DFT results

When the transition state of the gas-phase reaction Ru(C2H5)Cp(CO)2 + SiH(NH2)3 → RuH(C2H5)(CO)2 + Si(NH2)3(cyclo[CHCHCHCHCH]) (singlet path; second reactant: a molecular model of a hydride on nitride; surface modeled: silicon nitride) is calculated with ωB97X-D3(BJ) (remark: another of the model's groups binds in the highest saddle, which may lie too low), the Si-C distance (forming bond) is 2.27 Å and the Si-C Mayer bond order (forming bond) is 0.52.
We ran ωB97X-D3(BJ) on the precursor complex in the gas-phase ligand metathesis of SiH(CH3)3 with AlH3 giving SiH2(CH3)2 and AlH2(CH3) (singlet) and found that its Si-C distance (bond that the reaction breaks) is 1.86 Å, its Si-C Mayer bond order (bond that the reaction breaks) is 1.15, its Al-H distance (bond that the reaction breaks) is 1.60 Å, its Al-H Mayer bond order (bond that the reaction breaks) is 0.93, its Si-H distance (bond that the reaction forms) is 3.14 Å and its Si-H Mayer bond order (bond that the reaction forms) is 0.02.
When the intermediate in the aqueous cleavage of the Si-C bond of Si(OH)3-CH3 (a cluster model of a low-k organosilicate) by two HF (3 further explicit waters, etchant at 1 mol/L, its parts already together, associative path; at this point: adduct) is calculated with B3LYP-D4/C-PCM, the Si-C distance (bond to the leaving group) is 1.871 Å, the Si-F distance (new bond) is 1.755 Å and the angle between the new bond and the bond to the leaving group is 91 degrees.
We ran ωB97X-D3(BJ) on the reactant complex of the gas-phase reaction HfCpCl3 + cyclo[OSiH2OSiH2] → Hf(OSiH2OSiH2(cyclo[CHCHCHCHCH]))Cl3 (singlet; second reactant: a molecular model of a siloxane ring of two Si; surface modeled: silica) and found that its Si-C distance (bond that the reaction forms) is 3.99 Å and its Si-C Mayer bond order (bond that the reaction forms) is 0.00.
When the transition state in the aqueous cleavage of the Si-C bond of Si(OSiH3)3-CH3 (a cluster model of a low-k organosilicate) by F⁻ with NH4⁺ (3 further explicit waters, etchant at 1 mol/L, its parts already together, direct path with no adduct; at this point: Si-F forms, Si-C breaks and H transfer) is calculated with B3LYP-D4/C-PCM, the Si-C distance (bond to the leaving group) is 2.284 Å, the magnitude of the imaginary frequency is 1419 cm-1, the Si-F distance (forming bond) is 1.757 Å and the angle between the forming bond and the bond to the leaving group is 177 degrees.
We ran ωB97X-D3(BJ) on the gas-phase ligand exchange Si(CH3)4 + BH3 → SiH(CH3)3 + BH2CH3 and found that its Si-C distance (reacting bond in the first reactant) is 1.88 Å, its Si-C Mayer bond order (reacting bond in the first reactant) is 1.12, its Hirshfeld charge on the Si in the first reactant is 0.39 e, its B-H distance (reacting bond in the second reactant) is 1.20 Å, its B-H Mayer bond order (reacting bond in the second reactant) is 0.98 and its Hirshfeld charge on the B in the second reactant is 0.18 e.
When the transition state of the gas-phase ligand exchange Si(CH3)3(N(CH3)2) + AlH3 → SiH(CH3)2(N(CH3)2) + AlH2(CH3) (singlet path) is calculated with ωB97X-D3(BJ), the Si-C distance (breaking bond) is 2.06 Å, the Si-C Mayer bond order (breaking bond) is 0.78, the Al-H distance (breaking bond) is 2.13 Å, the Al-H Mayer bond order (breaking bond) is 0.17, the Si-H distance (forming bond) is 1.59 Å and the Si-H Mayer bond order (forming bond) is 0.69.
When the first transition state in the aqueous cleavage of the Si-C bond of SiF3-CH3 (a cluster model of a low-k organosilicate) by water (4 further explicit waters, in pure water, associative path; at this point: Si-O forms) is calculated with B3LYP-D4/C-PCM, the Si-C distance (bond to the leaving group) is 1.840 Å, the magnitude of the imaginary frequency is 102 cm-1, the Si-O distance (forming bond) is 2.195 Å and the angle between the forming bond and the bond to the leaving group is 87 degrees.
We ran ωB97X-D3(BJ) on the product complex of the gas-phase ligand exchange Ni(CH2CHCH2)Cp + SiH2Cl2 → NiHCp + SiHCl2CH2CHCH2 (singlet) and found that its Si-C distance (bond that the reaction forms) is 1.86 Å and its Si-C Mayer bond order (bond that the reaction forms) is 1.08.
When gaseous SiMe2(NCO)⁻ (singlet, anion of: (isocyanato)dimethylsilicon) is calculated with ωB97X-D3(BJ), the Si-C distance (center to ligand) is 1.938 Å, the Si-N distance is 1.854 Å, the C-Si-C angle is 97 degrees and the C-Si-N angle is 96 degrees.
When the aqueous species Si(OH)3–CH2NH2 (before any attack on the bond shown by the dash) is calculated with B3LYP-D4/C-PCM, the Si-C distance (bond to the leaving group) is 1.859 Å.
We ran B3LYP-D4/C-PCM on the first transition state in the aqueous cleavage of the Si-C bond of Si(CH2SiH3)(OH)2-CH2SiH3 (a cluster model of SiC or SiCO) by acid hydrolysis with H3O⁺ (3 further explicit waters, etchant at 1 mol/L, direct path with no adduct; at this point: H transfer) and found that its Si-C distance (bond to the leaving group) is 1.955 Å and its magnitude of the imaginary frequency is 1274 cm-1.
We ran B3LYP-D4/C-PCM on the third transition state in the aqueous cleavage of the Si-C bond of SiF3-CH3 (a cluster model of a low-k organosilicate) by HF (6 further explicit waters, etchant at 1 mol/L, associative path; at this point: Si-C breaks and H transfer) and found that its Si-C distance (bond to the leaving group) is 2.203 Å and its magnitude of the imaginary frequency is 1364 cm-1.
We ran ωB97X-D3(BJ) on the saddle point for the gas-phase Pt(CH2CHCH2)2 + Si2H6 → Pt(CH2CHCH2)(SiH3) + SiH3CH2CHCH2 silylation reaction (singlet path, step 2 of 2) and found that its Si-C distance (bond that the reaction forms) is 2.18 Å and its Si-C Mayer bond order (bond that the reaction forms) is 0.74.
We ran ωB97X-D3(BJ) on gaseous Si(nPr)(OMe)2⁻ (singlet, anion of: dimethoxo(propyl)silicon) and found that its Si-C distance (center to ligand) is 1.948 Å, its Si-O distance (center to ligand) is 1.748 Å, its smallest C-Si-O angle is 93 degrees, its largest C-Si-O angle is 100 degrees and its O-Si-O angle is 100 degrees.
When the intermediate in the aqueous cleavage of the Si-C bond of Si(OH)3-CH=CH2 (a cluster model of a low-k film, as made or after a plasma) by F⁻ (3 further explicit waters, etchant at 1 mol/L, associative path; at this point: adduct) is calculated with B3LYP-D4/C-PCM, the Si-C distance (bond to the leaving group) is 1.881 Å, the Si-F distance (new bond) is 1.792 Å and the angle between the new bond and the bond to the leaving group is 89 degrees.
When the transition state of the gas-phase reaction Ru(C2H5)Cp(CO) + Si(CH3)(OSiH3)3 → Ru(Si(OSiH3)3)(C2H5)(CH3)Cp(CO) (singlet path; second reactant: a molecular model of a methyl; surface modeled: a low-k organosilicate) is calculated with ωB97X-D3(BJ) (remark: another of the model's groups binds in the highest saddle, which may lie too low), the Si-C distance (breaking bond) is 1.91 Å, the Si-C Mayer bond order (breaking bond) is 0.94, the Ru-Si distance (forming bond) is 2.69 Å, the Ru-Si Mayer bond order (forming bond) is 0.35, the Ru-C distance (forming bond) is 2.38 Å and the Ru-C Mayer bond order (forming bond) is 0.32.
We ran PBE0-D3(BJ) on gaseous SiMe3(OSiH3) and found that its Si-C distance (centre to ligand) is 1.861 Å, its Si-O distance (centre to ligand) is 1.653 Å, its intrinsic atomic orbital charge on the central Si is 1.40 e and its Bader charge on the central Si is 2.97 e.
We ran B3LYP-D4/C-PCM on the intermediate in the aqueous cleavage of the Si-C bond of Si(OSiH3)3-CH3 (a cluster model of a low-k organosilicate) by water (helped by NH3) (3 further explicit waters, etchant at 1 mol/L, associative path; at this point: adduct) and found that its Si-C distance (bond to the leaving group) is 1.878 Å.
When gaseous Si(nPr)F3 (name: trifluoro(propyl)silane) is calculated with ωB97X-D3(BJ), the Si-C distance (center to ligand) is 1.834 Å, the Si-F distance (center to ligand) is 1.586 Å, the C-Si-F angle is 112 degrees and the F-Si-F angle is 107 degrees.
We ran ωB97X-D3(BJ) on the product complex for the gas-phase silylation reaction Ni(CH2CHCH2)2 + Si2H6 → Ni(CH2CHCH2)(SiH3) + SiH3CH2CHCH2 (singlet) and found that its Si-C distance (bond that the reaction forms) is 1.87 Å and its Si-C Mayer bond order (bond that the reaction forms) is 1.05.
When the gas-phase ligand-exchange reaction SiCl(CH3)3 + Zn(C2H5)2 → SiCl(CH2CH3)(CH3)2 + Zn(C2H5)(CH3) is calculated with ωB97X-D3(BJ), the Si-C distance (reacting bond in the first reactant) is 1.86 Å, the Si-C Mayer bond order (reacting bond in the first reactant) is 1.15, the Hirshfeld charge on the Si in the first reactant is 0.39 e, the Zn-C distance (reacting bond in the second reactant) is 1.96 Å, the Zn-C Mayer bond order (reacting bond in the second reactant) is 0.97 and the Hirshfeld charge on the Zn in the second reactant is 0.48 e.
When the product complex for the gas-phase silylation reaction AlH(CH3)2 + Si2Cl6 → AlH(SiCl3)(CH3) + SiCl3CH3 (singlet) is calculated with ωB97X-D3(BJ), the Si-C distance (bond that the reaction forms) is 1.83 Å and the Si-C Mayer bond order (bond that the reaction forms) is 1.21.
We ran ωB97X-D3(BJ) on the post-reaction complex of the ligand exchange Rh(CH2CHCH2)3 + SiH2Cl2 → RhH(CH2CHCH2)2 + SiHCl2CH2CHCH2 in the gas phase (singlet) and found that its Si-C distance (bond that the reaction forms) is 1.88 Å and its Si-C Mayer bond order (bond that the reaction forms) is 1.07.
When the second intermediate in the aqueous cleavage of the Si-C bond of SiF3-CH3 (a cluster model of a low-k organosilicate) by HF (6 further explicit waters, etchant at 1 mol/L, associative path; at this point: adduct) is calculated with B3LYP-D4/C-PCM, the Si-C distance (bond to the leaving group) is 1.887 Å, the Si-O distance (new bond) is 2.068 Å and the angle between the new bond and the bond to the leaving group is 178 degrees.
We ran B3LYP-D4/C-PCM on the first transition state in the aqueous cleavage of the Si-C bond of Si(OH)3-CH2OH (a cluster model of a low-k film, as made or after a plasma) by HF2⁻ (3 further explicit waters, etchant at 1 mol/L, associative path; at this point: Si-F forms) and found that its Si-C distance (bond to the leaving group) is 1.885 Å, its magnitude of the imaginary frequency is 150 cm-1, its Si-F distance (forming bond) is 2.276 Å and its angle between the forming bond and the bond to the leaving group is 83 degrees.
When the transition state of the gas-phase reaction CoCp(CO)2 + Si(CH3)(OSiH3)3 → Co(CH3)(CO)2 + Si(OSiH3)3(cyclo[CHCHCHCHCH]) (singlet path, step 1 of 2; second reactant: a molecular model of a methyl; surface modeled: a low-k organosilicate) is calculated with ωB97X-D3(BJ), the Si-C distance (bond that the reaction forms) is 3.00 Å and the Si-C Mayer bond order (bond that the reaction forms) is 0.07.
When the exit-channel complex of the gas-phase Al(CH3)3 + Si(OH)(OSiH3)3 → Al(CH3)2(OH) + Si(CH3)(OSiH3)3 reaction (singlet; second reactant: a molecular model of a lone silanol; surface modeled: silica) is calculated with ωB97X-D3(BJ), the Si-C distance (bond that the reaction forms) is 1.84 Å and the Si-C Mayer bond order (bond that the reaction forms) is 1.23.
When the product complex of the gas-phase reaction Hf(CH3)2Cp2 + SiCl(OSiH3)3 → Hf(CH3)Cp2Cl + Si(CH3)(OSiH3)3 (singlet; second reactant: a molecular model of a chloride; surface modeled: silica) is calculated with ωB97X-D3(BJ), the Si-C distance (bond that the reaction forms) is 1.84 Å and the Si-C Mayer bond order (bond that the reaction forms) is 1.21.
We ran B3LYP-D4/C-PCM on the second transition state in the aqueous cleavage of the Si-C bond of SiF3-CH3 (a cluster model of a low-k organosilicate) by OH⁻ (6 further explicit waters, etchant at 1 mol/L, associative path; at this point: Si-O forms, Si-C breaks and H transfer) and found that its Si-C distance (bond to the leaving group) is 2.179 Å, its magnitude of the imaginary frequency is 1486 cm-1, its Si-O distance (forming bond) is 1.873 Å and its angle between the forming bond and the bond to the leaving group is 78 degrees.
We ran ωB97X-D3(BJ) on the transition state of the gas-phase silylation SiCl(CH3)3 + Si2H6 → CH3SiCl(CH3)SiH3 + SiH3CH3 (singlet path) and found that its Si-C distance (forming bond) is 2.26 Å and its Si-C Mayer bond order (forming bond) is 0.45.
We ran B3LYP-D4/C-PCM on the first intermediate in the aqueous cleavage of the Si-C bond of SiF3-CH3 (a cluster model of a low-k organosilicate) by HF2⁻ (2 further explicit waters, etchant at 1 mol/L, associative path; at this point: adduct) and found that its Si-C distance (bond to the leaving group) is 1.860 Å.